* YAu2SnAl (P4/nmm), on the lattice of YAu2GaAl: r²SCAN (remark: doubtful) density of states within about 0.2 eV of the Fermi level 0.259 states/eV per atom
* monoclinic Zr2TiMoSi4 (Pm): r²SCAN density of states within about 0.2 eV of the Fermi level 0.495 states/eV per atom